| compound | symmetry | case | theory | remark | result |
|---|---|---|---|---|---|
| amorphous indium zinc oxide with an atomic In:Zn ratio of 2:1 | - | O vacancy (charge +1; the missing O was bonded to 3 In; nearest metals In at 1.9 Å, In at 2.1 Å, In at 2.2 Å, Zn at 3.5 Å and Zn at 3.6 Å) | HSE06 on r²SCAN geometries | not checked against measurements; a learned potential made the glass; the structure isn't a minimum in HSE06; it may ionize in a larger cell; this form is never the stable one in HSE06 | rms width of the whole ESR spectrum from In, Ga and H hyperfine coupling 232.9 mT; second-moment width √M_2 of the full In, Ga and H ESR hyperfine envelope omitting the nucleus with the largest share of M_2 69.7 mT; participation ratio (PR) of the spin density as a fraction of a roughly 170-atom cell 0.067 |
| pristine Cu(111) | - | Cl atom (in Cl2Mo; bonded to Mo, and to Cu of the surface; one of 2 alike) of the adsorbed product of the step MoCl3* → MoCl2* + Cl* (earlier: MoCl5 dissociates at its bond to Cl, then the fragment gives Cl to the face), coverage 1.14 per nm² | r²SCAN ΔSCF on r²SCAN+rVV10 geometries | not checked against measurements; the product may have lower forms | Cl 2p3/2 binding energy shift relative to Cl bonded to H in gas-phase HCl (work function of the adsorbate-free surface added) -4.26 eV; Cl 2p3/2 BE shift, initial-state part (adsorbate-free surface WF added, reference: Cl bonded to H in gas-phase HCl) -0.08 eV; electronic relaxation part of the work-function-corrected chlorine 2p3/2 XPS shift vs. Cl attached to H in HCl vapour (Φ of the adsorbate-free surface added) -4.18 eV |
| InGaZnO4 with an amorphous structure | - | O atom (bonded to 1 In, 1 Ga and 1 Zn; 2.68 Å from the defect) at interstitial H (charge +1; as a hydroxyl; nearest metals Zn at 2.3 Å, Zn at 2.5 Å, In at 2.5 Å, In at 2.6 Å and In at 2.8 Å) | r2SCAN meta-GGA | such values missed their lab check; a learned potential made the glass | ¹⁷O C_Q 5.45 MHz; asymmetry parameter η of the electric field gradient tensor 0.64 |
| [Zn(C2H2O2S)(H2O)4] in water | - | octahedral, singlet, ligand bound by 1 carboxyl O and 1 thiol S; ligand, in any protonation state: thioglycolate | B3LYP-D4/C-PCM with no outer waters | - | d(Zn–O_carboxyl) 2.083 Å; bond length from Zn to the ligand's thiol S 2.333 Å; shortest Zn–O(water) distance 2.179 Å; maximum Zn–O(water) bond length 2.254 Å |
| SiClCH3(ads) → CH3(ads) + SiCl(ads) on Mo3Si(110) with Si termination | - | - | harmonic transition-state theory on optB88-vdW//rev-vdW-DF2 | the same calculation in rev-vdW-DF2 missed its lab check on barriers | decadic logarithm of the forward rate coefficient in s⁻¹ at 200 °C -1.0; decadic logarithm of the forward rate coefficient in s⁻¹ at 300 °C 1.4; decadic logarithm of the forward rate coefficient in s⁻¹ at 400 °C 3.1; log10 of the reverse rate constant in s⁻¹ at 300 °C, per site at unit coverages 2.9 |
| HfO2 layer on the (0001) surface of GaN | - | Hf atom (bonded to 7 O at 1.98 to 2.59 Å; 4.8 Å into the amorphous HfO2 from the interface at the Ga face (0001) of GaN) in a stack | HSE06 ΔSCF | atoms' shifts narrowly missed their lab check; one small model of the interface; the frozen core made Hf's shifts 21% too large in test molecules | Hf 4f core-electron binding energy shift (ΔCEBE), with the a-HfO2 interior average set to zero 0.24 eV |
| CHCNC adsorbed on Ru(10-15) | - | - | rev-vdW-DF2 | - | net Bader charge of the adsorbate -1.30 e; work function change upon adsorption at one adsorbate per 1.35 nm² -0.01 eV; highest harmonic vibrational frequency of the adsorbate 2974 cm-1 |
| amorphous gallium zinc oxide with an atomic Ga:Zn ratio of 5:1 | - | Ga atom (bonded to 5 O; 3.92 Å from the defect) at an O vacancy holding one H (charge -1; as H on metal; the missing O was bonded to 2 Ga and 1 Zn; nearest metals Ga at 1.2 Å, Ga at 1.8 Å, Zn at 2.5 Å, Ga at 3.3 Å and Ga at 3.3 Å) | r2SCAN meta-GGA | such values missed their lab check; a learned potential made the glass; metals trap two of the electrons, and in HSE06 such forms are almost never as stable as charge +1; the sign means little, as η is near 1 | ⁷¹Ga QCC (C_Q) 9.2 MHz; asymmetry parameter η of the electric field gradient tensor 0.92 |
| hydrogen-terminated 4H-SiC(0001) surface with one H bonded to each topmost Si | - | butanethiol adsorbed, 0.98 nm² cell | HSE06-D3(BJ)//r²SCAN+rVV10 | not checked against measurements; on the hexagonally stacked one of this polytype's two terraces | molecular E_ads, negative for exothermic adsorption -0.50 eV |
| pair of neutral Zn and W atoms in vacuum | - | lowest electronic state found, spin-unrestricted | scalar-relativistic r²SCAN | - | expectation value of S² at a separation of 1.4 Å 6.04; expectation value of S² at a separation of 1.5 Å 6.04; expectation value of S² at a separation of 1.6 Å 6.05; expectation value of S² at a separation of 1.8 Å 12.01; expectation value of S² at a separation of 2 Å 12.01; expectation value of S² at a separation of 2.2 Å 12.02 |
| elementary step Ta(NH)Cl3* → Ta(NH)Cl2* + Cl* on the N-terminated (10-11) surface of ε-phase TaN | - | - | r²SCAN+rVV10//rev-vdW-DF2 | this method puts whole depositions too far uphill | ΔE of reaction with adsorbates at infinite separation -1.03 eV |
| hydroxylated rutile SnO2(110) with 4.7 terminal OH and 4.7 bridging OH per nm² | - | reaction O-Sn(NMe2)3* + H2O → O-Sn(NMe2)2(OH)* + HNMe2 (co-reactant's ligand exchange; following O-H* + Sn(NMe2)4 → O-Sn(NMe2)3* + HNMe2; the grafted Sn is bonded to one O and one OH of the surface), 1.29 nm² cell | r²SCAN+rVV10 | other bonds change too; sensitive to the slab's thickness | zero-point correction to ΔE_rxn, from the separated reactants to the separated products 0.09 eV |
| oxygen vacancy in amorphous mixed In–Zn oxide, metal ratio In:Zn = 5:1 | - | 174-atom sample no. 5 | r2SCAN meta-GGA | a learned potential made the glass; not checked against measurements | mean ΔE over all O sites (local relaxation only, reference: most stable form found), charge +2 1.12 eV; spread (standard deviation) of the site energies over all O sites in charge state +2, each locally relaxed 0.55 eV |
| gaseous GeI4 | - | name: germanium tetraiodide | ωB97M-V//ωB97X-D3(BJ) | not checked against measurements | adiabatic ionization potential with rearrangement of the cation 9.15 eV; electron affinity E(optimized neutral) − E(optimized anion) 2.66 eV |
| Ru adatom on Ta(110) | - | - | transition-state theory on PBEsol with r²SCAN+rVV10's prefactor | the same calculation in r2SCAN+rVV10 missed its lab check on barriers | jump rate per path along the easiest diffusion direction at 25 °C 7.9 s⁻¹; jump rate per path along the easiest diffusion direction at 100 °C 1500 s⁻¹; jump rate per path along the easiest diffusion direction at 250 °C 590000 s⁻¹; jump rate per path along the easiest diffusion direction at 400 °C 1.6e+07 s⁻¹ |
| aqueous Si–O scission in a Si(OSiH3)2F-OSiH3 cluster used to model SiO2 (H2O as the attacking species, H2PO4⁻ as the assisting anion) | - | 3 further explicit waters, etchant at 1 mol/L, associative path | ωB97M-V/C-PCM//B3LYP-D4 | this method missed its lab check; the change with temperature is unreliable | lg(k/s⁻¹) per bond from Eyring theory at 80 °C and c(etchant) = 1 mol/L 2.8; lg(k/s⁻¹) per bond from Eyring theory at 160 °C and c(etchant) = 1 mol/L 2.7 |
| SiFI2* on Si-terminated TiSi2(021) (C49 phase, cell with a < c < b) | - | - | rev-vdW-DF2 | some starts fell apart, so it may be short-lived | shortest bond from adsorbate Si to surface Si 2.35 Å; intra-adsorbate F–Si bond length 1.62 Å; intra-adsorbate Si–I bond length 2.47 Å |
| ZnF2(110) surface | - | reaction Zn(CO)* + CO(g) → Zn(CO)2* at a top Zn atom (originally bonded to 5 F), 1.65 nm² cell | r²SCAN+rVV10 | not checked against measurements; a state may be metastable | reaction energy of the ligand's uptake 0.90 eV |
| the reaction NiCp(NO)* → Ni(NO)* + (Cp)* on Ni-terminated δ-Ni2Si(100) (axes b < a < c) | - | - | RPBE//rev-vdW-DF2 | - | activation energy (E_a) relative to the adsorbed reactant state 1.00 eV; transition-state energy referenced to the vapor-phase reactant -0.34 eV |
| Ga dangling bond back-bonded to three N atoms near the interface of Si3N4 on the polar faces of Al0.25Ga0.75N | - | 0.6 Å into the Al0.25Ga0.75N from interface 1, the metal face, (0001), of Al0.25Ga0.75N against Si3N4, total charge 0, reaction: Ga-H + HF → Ga-F + H2 | r²SCAN+rVV10 | one path at one site in one model; the bonds that change differ from those named; a doubtful saddle; no saddle lies above both ends; not checked against measurements | activation energy of the reverse reaction 2.51 eV |
| hydrogen-terminated silicon (111) with one Si-H bond per top-layer atom | - | etch step (*Si)GeH2F + H2O(g) → *SiH + GeH2F(OH)(g) (H2O breaking the last Ge-Si back bond), 1.15 nm² cell | r²SCAN+rVV10 | its k-points omit Γ, so the gap may be too wide | highest occupied level of the slab relative to the vacuum level before reaction -5.24 eV; energy of the lowest unoccupied state of the initial slab, referenced to vacuum -3.81 eV; highest occupied energy level of the slab relative to vacuum after the reaction step and removal of any gaseous product -5.05 eV |
| gallium nitride | - | Mo incorporated on the Ga sublattice, charge +1, 2 unpaired electrons, no free-carrier scattering, 1e20 defects/cm³ | PBEsol (partly with r²SCAN force constants) + T-matrix and Boltzmann transport | the same calculation in r2SCAN missed its lab check on dopants that give free carriers; leaves out scattering by the defect's spin or reorientation; from a small supercell, whose images affect the defect strongly | ⟨τ_ph-def⁻¹⟩ at 1 THz (mass difference only) 0.0072 ns⁻¹; ⟨τ_ph-def⁻¹⟩ at 1.5 THz (mass difference only) 0.039 ns⁻¹; ⟨τ_ph-def⁻¹⟩ at 2 THz (mass difference only) 0.14 ns⁻¹; ⟨τ_ph-def⁻¹⟩ at 3 THz (mass difference only) 1.2 ns⁻¹; ⟨τ_ph-def⁻¹⟩ at 4 THz (mass difference only) 9.8 ns⁻¹; ⟨τ_ph-def⁻¹⟩ at 6 THz (mass difference only) 9.9 ns⁻¹ |
| cubic ruthenium aluminide | No. 221 | free-standing (110) nanofilm (thickness 2.95 nm), 14 atomic layers, with 7.9 F atoms/nm² adsorbed in an ordered layer on the top face, 300 K, current along [1-10] | RPBE on rescaled r²SCAN geometries | not checked against measurements; functionals differ widely on its moments | ballistic conductance per unit width at E − E_F = -0.2 eV 37.0 G₀/nm; ballistic conductance per unit width at E − E_F = -0.1 eV 33.8 G₀/nm; ballistic conductance per unit width at E − E_F = +0.1 eV 29.3 G₀/nm; ballistic conductance per unit width at E − E_F = +0.2 eV 25.8 G₀/nm |
| cubic BAs | F-43m | Ni on B's site | r²SCAN with HSE06 band edges | less sure for a partly filled d or f shell; this method missed its lab check | (+/0) thermodynamic transition level above the valence band edge 0.34 eV; (+/0) thermodynamic transition level below the conduction band edge 1.49 eV; (0/-) thermodynamic transition level above the valence band edge 0.88 eV; (0/-) thermodynamic transition level below the conduction band edge 0.95 eV |